Simulation summary

SiSTe (space group R3̄m, rhombohedral), (0001)-plane biaxial strain: +1.5% by r2SCAN+D3(BJ) => average DOS within approximately ±0.2 eV of the Fermi level 0.323 states/eV per atom, energy relative to the unstrained structure 5.217 meV atom⁻¹, mean in-plane stress σ_∥ (positive = tensile) 2.422 GPa
SrAlSi (space group Cmcm, orthorhombic), lattice parameters set to CaAlSi values by HSE => average DOS within approximately ±0.2 eV of the Fermi level 0.355 states/eV per atom
Cd₇S₂Te₅ (space group R3m, rhombohedral) by PET-MAD-S 1.6 (machine-learned potential) => ΔH_f -0.6 eV atom⁻¹
Na4ZnAs2 (space group R-3m), -2.4% biaxial strain in the (0001) plane by WC => energy relative to the unstrained structure 5.327 meV atom⁻¹, mean in-plane stress σ_∥ (positive = tensile) -1.394 GPa
CsRbHCl (space group R3m), +1.6% biaxial strain in the (0001) plane, other dimensions held by HSE => calculated electronic band gap 4.2 eV
Nb₆TiPt (space group Pm3̄, cubic) by PET-OMat-S (machine-learned potential) => ΔH_f -0.2 eV atom⁻¹
Sn₅Ge₄Si₃ (space group P3m1, trigonal) by PET-OMAD-S (machine-learned potential) => lowest zone-center optical phonon frequency (negative if imaginary) 20.15 cm⁻¹
ZrWSn₂S₈ (space group C2/m, monoclinic) by HSE => average DOS within approximately ±0.4 eV of the Fermi level 0.270 states/eV per atom
Al₂N (space group R3̄m, rhombohedral) by rVV10 => ΔH_f -0.6 eV atom⁻¹
MgNbCu₄ (space group F4̄3m, cubic), lattice parameters set to MgZrCu₄ values by r²SCAN => e-ph coupling constant 0.501, electron mean free path λ (300 K) 3.072 nm
Cd5Hg3Se4Te4 (space group R3m) by GGA-PBEsol => average volume per atom 31 Å³/atom
AlInGaBAs4 (space group Pm) by HSE => calculated electronic band gap 0.9 eV